Simulation summary

DD-PBE0 on HSE06 geometries run on wurtzite aluminium nitride in P6_3mc, complex formed by Ca at the Al position and Ti at the Al position (Ca_{Al}–Ti_{Al}), charge -1, spin 1/2, about Cs symmetry, nucleus: N with 2 Al at 1.84 Å, 1 Ti at 1.90 Å and 1 Ca at 2.26 Å, 1.9 Å from the atom with the most spin finished: isotropic ¹⁴N hyperfine coupling a = -3.78 MHz, axial ¹⁴N hyperfine coupling b (A∥ = a + 2b) = -0.71 MHz, quadrupole coupling eQVzz/h of ¹⁴N = 0.60 MHz, net spin on the atom (in its Voronoi cell) = -0.004 electrons
HSE06 ΔSCF on r²SCAN geometries run on zincblende gallium(III) arsenide, Rh at the Ga position (Rh_{Ga}), charge +2, atom: As with 1 Rh at 2.37 Å and 3 Ga at 2.52 Å, 2.4 Å from the defect (remark: such values missed their lab check; one k-point can split like atoms by about 0.3 eV; less sure, as charge may have moved towards the hole) finished: core-level As 3d binding-energy shift (relative to the perfect crystal) = 0.75 eV
RPBE//r²SCAN+rVV10 run on amorphous-phase SiO2, θ(F) = 4.1 nm⁻², ligand transfer F* + SnCl4 → Cl* + SnFCl3, which hands Cl to a top Si atom (originally bonded to 3 O and 1 F), in-plane supercell area: 1.45 nm2 (remark: r2SCAN+rVV10 missed its lab check on barriers; one patch of a glass that a learned potential made; the surface is metastable, as it has a lower form) finished: activation barrier (from the adsorbed state) = 1.65 eV, transition-state energy (relative to the separated reactants) = 2.06 eV, reverse barrier (from the adsorbed products) = 0.05 eV, overall barrier (largest rise from any state to a later one, desorption included) = 2.06 eV
DD-PBE0 on HSE06 geometries run on 3C-carborundum in F-43m, complex formed by B at the C position and B at the Si position (B_{C}–B_{Si}), 3C polytype, charge +1, spin 1/2, about Cs symmetry, nucleus: Si with 3 C at 1.85 to 1.88 Å and 1 B at 1.99 Å, 1.99 Å from the atom with the most spin, mean of 2 alike (remark: probably depends on the cell's size; the isotropic part lacks core polarization) finished: isotropic ²⁹Si hyperfine coupling a = 7.70 MHz, axial ²⁹Si hyperfine coupling b (A∥ = a + 2b) = -11.2 MHz
optB88-vdW on rev-vdW-DF2 geometries run on clean Ni(111), ordered monolayer of the phosphonic acid C11H25O3P (R-PO(OH)2 → RPO3H* + ½ H2, R = undecyl), Γ = 3.85 molecules nm⁻², 1/cell (remark: not checked against measurements; noisy by about 0.05 eV) finished: work function of the uncoated surface = 5.39 eV
PBEsol ΔSCF on r²SCAN+rVV10 geometries run on bare Cu(100), surface Cu atom (bonded to 8 Cu, and to S of the adsorbate; 0.1 Å above the adsorbate-free surface's top heavy atom) beside intact adsorbed H2S, coverage 0.99 per nm² finished: core-level Cu 2p3/2 binding energy (from the Fermi level, calibrated to one measured line) = 932.70 eV, core-level Cu 2p3/2 binding-energy shift (relative to the substrate's own line) = -0.11 eV
r²SCAN+rVV10 run on initially clean α-Al2O3(0001) surface with 5.1 O atoms per nm² each replaced by 2 Br, in-plane supercell area: 1.37 nm2 (remark: a rebuilt layer, which a real surface needn't reach) finished: mean Bader charge before the modification (lifted surface Al bonded to 4 Br of the added atoms) = 2.60 e, mean Bader charge after the modification (lifted surface Al bonded to 4 Br of the added atoms) = 2.37 e
HSE06 ΔSCF on r²SCAN+rVV10 geometries run on hydroxylated anatase TiO2(001), with 4.7 terminal OH per nm², Ti atom (in ClHOTi; bonded to O and Cl, and to 2 O of the surface) of the adsorbed product of the step (O)2TiCl2* + H2O → (O)2TiCl(OH)* + HCl (earlier: TiCl4 binds at O-H and loses Cl as HCl, then the grafted group loses Cl as HCl to another O-H), coverage 0.78 per nm² (remark: its lab check passed, but had no case like this; the real surface's full reconstruction is left out; its calibration, in a metal, may not carry over; the product may have lower forms; less sure for a transition metal in a compound) finished: core-level Ti 2p3/2 binding energy (from the vacuum level of the adsorbate-free surface, calibrated to one measured line) = 463.19 eV
RPBE ΔSCF on r²SCAN+rVV10 geometries run on (111) face of TiN with a full O adlayer, one-third H-capped, occupying the positions of the missing next N layer, Zn atom (in C2H5Zn; bonded to C, and to 3 O of the surface) of the adsorbed product of the step O-H* + ZnEt2 → O-ZnEt* + C2H6, adsorbed at an areal density of 1.08/nm² (remark: its lab check passed, but had no case like this; an idealized termination; its calibration, in a metal, may not carry over; the product may have lower forms) finished: core-level Zn 2p3/2 binding energy (from the Fermi level, calibrated to one measured line) = 1022.26 eV
PBEsol ΔSCF on r²SCAN+rVV10 geometries run on bare zinc-blende ZnS(110), surface Zn atom (bonded to 3 S, and to O of the adsorbate; 0.3 Å below the adsorbate-free surface's top heavy atom) beside intact adsorbed acetic acid, adsorbed at an areal density of 0.82/nm² (remark: its lab check passed, but had no case like this; its calibration, in a metal, may not carry over) finished: core-level Zn 2p3/2 binding energy (from the vacuum level of the adsorbate-free surface, calibrated to one measured line) = 1027.02 eV
LC-ωPBE-D3(BJ)/SMD//B3LYP-D4 run on H2O2 + F⁻ (aq) oxidation of the Si–C bond of the SiC or SiCO cluster model Si(OH)F2–CH2SiH3, 3 extra explicit H2O, preassociated etchant at 1 mol/L, multistep oxidation (remark: this method missed its lab check) finished: Gibbs energy of the product complex relative to the separated reactants (25 °C) = -316.6 kJ/mol
DFT-LDA run on polar orthorhombic (Pca21) Hf0.75Zr0.25O2 with Gd on 12.5% of the cation sites and compensating vacancies on 3.12% of the O sites, stress-free, one quasi-random Hf21Zr7Gd4O62 cell, single domain, axis 1 the long one and 3 along the polarization as counted from fluorite (remark: not checked against measurements) finished: piezoelectric constant d33 = -2.0 pm/V, piezoelectric constant d31 = 2.4 pm/V, piezoelectric constant d32 = -2.9 pm/V, piezoelectric constant d15 = 4.0 pm/V, piezoelectric constant d24 = 11.2 pm/V, piezoelectric constant d33,f of a clamped film (along c) = -2.26 pm/V
harmonic transition-state theory on RPBE//rev-vdW-DF2 run on dissociation of adsorbed CoH(PF3)4 into adsorbed Co(PF3)4 and adsorbed H on the Si-terminated (111) surface of CoSi2 precovered with 8.1 H per nm², periodic surface cell of 1.49 square nanometres (remark: the layer has a lower arrangement that the search missed; may be too fast, as any rise to the separated fragments isn't counted) finished: log10 of the reaction probability per collision from the gas (300 °C, if the layer doesn't block it) = -10.8
r²SCAN+rVV10 run on substrate-free Hf0.5Zr0.5O2 film with a thickness of 6 cation layers, cut parallel to the (001) plane of the polar Pca21 crystal, polar axis c, Hf and Zr in alternate planes, 1×2 cell, with 2 × (OH⁻ added on the positive face and H⁺ added on the negative face), doped with 1 La for Hf and 1 F for O per 53 Å² cell, dopants in the outermost cation layer at the polarization's positive face (remark: not checked against measurements) finished: mean change on doping in the bond vectors of cation layer 1 (counted from the polarization's positive face) = 0.27 Å, mean change on doping in the bond vectors of cation layer 2 (counted from the polarization's positive face) = 0.14 Å, mean change on doping in the bond vectors of cation layer 3 (counted from the polarization's positive face) = 0.04 Å, mean change on doping in the bond vectors of cation layer 4 (counted from the polarization's positive face) = 0.02 Å, mean change on doping in the bond vectors of cation layer 5 (counted from the polarization's positive face) = 0.00 Å, mean change on doping in the bond vectors of cation layer 6 (counted from the polarization's positive face) = 0.00 Å
LAK on r²SCAN geometries run on amorphous Ga-Zn oxide (Ga:Zn = 1:2), O atom (bonded to 4 Zn; 2.61 Å from the defect) at interstitial H (charge -1; as H on metal; nearest metals Zn at 1.6 Å, Zn at 2.0 Å, Zn at 2.7 Å, Zn at 2.9 Å and Zn at 3.0 Å) (remark: such values missed their lab check; a learned potential made the glass; usually not the lowest form at this charge; includes a lasting rearrangement of the glass) finished: quadrupole coupling C_Q of ¹⁷O = 1.39 MHz
RPBE + harmonic transition-state theory on rescaled r²SCAN geometries and vibrations run on RhAl in Pm-3m, P migration by the interstitial mechanism, under 1 bar each of PH3 and H2, as if the solution stayed dilute and no compound formed (remark: not checked against measurements; the small cell strains the interstitial, raising its energy; the small cell strains the saddle, raising its energy) finished: log10 of the permeability in atoms/(m s) (100 °C) = -54.3, log10 of the permeability in atoms/(m s) (400 °C) = -19.8, log10 of the permeability in atoms/(m s) (800 °C) = -3.6
G0W0@ωB97X-D3(BJ)//ωB97X-D3(BJ) run on gaseous TeO2F2, name: difluorodioxotellurium finished: binding energy of occupied level 1 (counted from the highest, with levels of like energy grouped) = 12.9 eV
rev-vdW-DF2//r²SCAN+rVV10 run on Ge(111) terminated with 1 ML H (one per top Ge atom) and carrying an extra 4.8 H/nm², reaction 1/2 H2(g) → H(surface), in-plane supercell area: 1.25 nm2 (remark: r2SCAN+rVV10 missed its lab check on metals; a rebuilt layer, which a real surface needn't reach) finished: mean reaction energy (from zero up to this coverage) = 0.25 eV, mean reaction energy (from 3.2 per nm² up to this coverage) = 0.15 eV
RPBE//r²SCAN+rVV10 run on pristine Si(001)(2×1), reaction Si3H8(g) → SiH(SiH3)2* + H* (dissociative adsorption) at facing atoms of two dimer rows (bare Si and bare Si), computational cell spanning 2.36 nm^2 (remark: not checked against measurements) finished: adsorption energy before reaction (negative if bound) = 0.18 eV
r2SCAN meta-GGA run on Th substituting for Ir at the Σ9 (221)[1-10] symmetric tilt grain boundary in fcc Ir, one Th atom per 0.45 nm² of boundary, pulled along its normal at 0 K with the lateral lattice held, 76-site bicrystal 5.4 Å across at its narrowest with boundaries 13 Å apart, strain counted from the clean bicrystal's length finished: distance between the Ir-Ir neighbours that the load stretches most (at 0% strain) = 2.84 Å, radius of the largest void, to the nearest nucleus (at 0% strain) = 2.1 Å
rev-vdW-DF2 run on SiH4* → SiH3* + H* on F-precovered, Si-terminated tetragonal MoSi2(112) (16.9 F/nm²), periodic surface cell of 1.24 square nanometres (remark: not checked against measurements; the surface itself rearranges; the layer rearranges into a higher form than its reference, and a lower one may exist; the layer has a lower arrangement that the search missed; may include a further rebuilding of the surface) finished: reaction energy (each species adsorbed separately) = 0.64 eV
r2SCAN meta-GGA run on Sc at the Σ19 symmetric tilt grain boundary of bcc Mo with boundary plane (116) and tilt axis [1-10], 1 solute atom per 0.61 nm² (remark: not checked against measurements) finished: free-surface segregation energy from a substitutional site in bulk Mo (negative if bound) (solute at its most stable site on either fracture surface) = -1.76 eV
PBEsol ΔSCF on r²SCAN+rVV10 geometries run on clean Pt(111), Hf atom (in C6H18HfN3; bonded to 3 N, and to 3 Pt of the surface) of the adsorbed product of the step Hf(NMe2)4 → Hf(NMe2)3* + NMe2*, adsorbed at an areal density of 0.94/nm² (remark: its lab check passed, but had no case like this; the program warned about the relaxation's electronic state; its calibration, in a metal, may not carry over; the product may have lower forms; less sure for a transition metal in a compound) finished: core-level Hf 4f7/2 binding energy (from the Fermi level, calibrated to one measured line) = 14.78 eV
r²SCAN on r²SCAN+rVV10 geometries run on (0001) face of wurtzite-structure ZnO after hydroxylation, carrying 5.6 OH bridges per nm², surface Zn atom (bonded to H and 3 O; 1.1 Å below the adsorbate-free surface's top heavy atom) beside reacted SiH3(NiPr2) (split into C6H16NSi (on O) and H (on Zn)), adsorbed at an areal density of 0.92/nm² (remark: the slab has an unscreened polarization field; other products may be lower) finished: Bader charge of Zn (ground state) = 1.07 e, Bader charge of Zn (with the core hole, counting its charge) = 1.66 e